Within r²SCAN+rVV10, a nonpolar o-phase (Pbcn) ZrO2 (100) film with 6 layers of metal ions and vacuum on both sides (planes indexed using lattice constants 5.0, 5.6, 5.2 Å, after adsorption of 2 H2O on each face of the 29 Å² cell) (remark: not checked against measurements; the Pbcn crystal isn't quite a minimum) is found to have a mean bond length in cation plane 1 from each surface, averaged over both sides of 2.154 angstrom, a mean bond length in cation plane 2 from each surface, averaged over both sides of 2.105 angstrom and a mean bond length in cation plane 3 from each surface, averaged over both sides of 2.102 angstrom.
Within r²SCAN+rVV10, a free-standing (010) film of 6 cation layers cut from monoclinic (P21/c) HfO2 (in-plane lattice relaxed, with areas as cut, bare) (remark: not checked against measurements) is found to have a mean bond length in cation plane 1 from each surface, averaged over both sides of 2.069 angstrom, a mean bond length in cation plane 2 from each surface, averaged over both sides of 2.120 angstrom and a mean bond length in cation plane 3 from each surface, averaged over both sides of 2.114 angstrom.